DFT results

OFR2 predicts that AlGa3Ca in I4mm (on the lattice of BaGa3Al) has a density of states within about 0.2 eV of the Fermi level of 0.282 states/eV per atom.
DFT (PBEsol) predicts that Ti2In in P63/mmc has a calculated band gap of 0.00 eV.
optB86b-vdW predicts that Ge2BiSbSe5 in Cm (+0.5% uniaxial strain along [100]) has a calculated smallest direct gap of 0.342 eV.
EV93 gives KRbTl2O2 in Cm (-2.4% biaxial strain in the (010) plane, other dimensions held) a calculated smallest direct gap of 2.049 eV.
PET-MAD-S 1.6 (machine-learned potential) gives Al4GaInN3P3 in Cm a longitudinal speed of sound in a polycrystal of 7.383 km/s, a transverse speed of sound in a polycrystal of 4.143 km/s and an elastic Debye temperature of 547.3 K.
vdW-DF3-opt2 predicts that AuBa2O4 in I4/mmm has a volume of 16.5 Å³/atom.
r²SCAN+rVV10 predicts that ZnCuIr2 in P4mm (-1.5% uniaxial strain along [100]) has a volume of 13.2 Å³/atom.
DFT (PBEsol) predicts that Be5MgS2Te4 in P3m1 (remark: without LO-TO splitting) has a highest zone-center phonon of 604 cm-1.
r²SCAN+rVV10 predicts that RuTe5 in Cmmm (at 1.5 GPa) has a volume of 27.2 Å³/atom.
DFT-LDA gives In2Ga2PSb3 in Cm (at 1.5 GPa) a volume of 27.7 Å³/atom.
vdW-DF3-opt2 gives Ba2Ag2S2Se in C2/m a formation energy of -1.30 eV/atom.
HSE06 hybrid DFT gives SrCaAuAl in Amm2 (remark: doubtful: it includes the strain energy of another functional's geometry) a formation energy of -0.45 eV/atom.
r2SCAN meta-GGA predicts that ZnRh3 in I4/mmm has a density of 11.43 g/cm³, a mean distance to the nearest neighbour of 2.678 Å, a lattice constant a of 3.790 Å, a lattice constant c of 7.566 Å and a mean distance from the Zn site to its 12 nearest neighbours of 2.678 Å.
r2SCAN meta-GGA predicts that La2Cs2SSe3 in P3m1 (-0.75% biaxial strain in the (0001) plane) has a static dielectric constant of 11.8.
EAM (force field) gives L12 Pt3Ni (remark: without LO-TO splitting) a highest zone-center phonon of 200 cm-1.
PET-MAD-S 1.6 (machine-learned potential) predicts that Zn2AuAgZr2 in P-6m2 has a formation energy of -0.35 eV/atom.